Calculated properties

With r2SCAN, we obtain for the orthorhombic Ti₃CN₂(011) surface (Immm) (terminated by Ti over C) a work function φ of 3.18 eV.

Calculations on the tetragonal MnCo₂Al₃(100) surface (P4/mmm) (terminated by 3 Al over MnCo₂) with r2SCAN yield a work function φ of 3.53 eV.

With r2SCAN, we obtain for the monoclinic La₅Rh₂(001) surface (C2/c) (terminated by LaRh over La) a work function φ of 2.97 eV.

Calculations on the (010) surface of SrCo2Sn8 (Cccm) (ending in half a plane of Sn over 2 Sn and Sn) with r2SCAN yield a work function φ of 4.19 eV.

With r2SCAN, we obtain for the (0001) surface of C14 SrMg2 (P63/mmc) (ending in Sr over 3 Mg) a work function φ of 2.18 eV.

With r2SCAN, we obtain for the tetragonal LaRu₂Al₂B(001) surface (P4/mmm) (terminated by Al over Ru₂B) a work function φ of 3.96 eV.

Calculations on the (001) surface of LaRhAl6 (P4/mmm) (ending in Al over 2 Al) with r2SCAN yield a work function φ of 4.20 eV.

With r2SCAN, we obtain for the monoclinic Zr₂CO(241̄) surface (C2/c) (terminated by Zr₂CO over Zr₂CO) a work function φ of 2.29 eV.